Compound & Space group & Case & Method & Remark & Result \\
\hline
Al₃N₇Sc₄ & #8 & neutral Sc vacancy (site 1 of 4), 42-site supercell & HSE & doubtful: a hybrid seldom loses a moment, so this one has probably kept a false state from its start & calculated max. energy gap near EF 1.922 eV; calculated gap between the highest occupied and lowest unoccupied levels 0.000 eV; total spin magnetic moment of the cell 0.000 μB; max. atomic spin moment ms 0.164 μB \\
LiRuO2 & Pnnm & - & LAK & - & average DOS within approximately ±0.4 eV of the Fermi level 0.433 states/eV per atom \\